DFT results

## NaInTe (No. 63)
r2SCAN+rVV10 shifted to the HSE06 gap results
threshold energy for direct absorption of 10 per micrometer: 1.11 eV
coefficient of direct absorption for 589 nm light: 8.8 per μm

## Hf2ON2 (No. 1), S atom occupying a N lattice site (S_{N}), 1a site (0.5, 0.26, 0.03), most favorable growth conditions for the defect
r2SCAN with HSE06 band edges results
defect formation energy E^f for a mid-gap Fermi level: 1.85 eV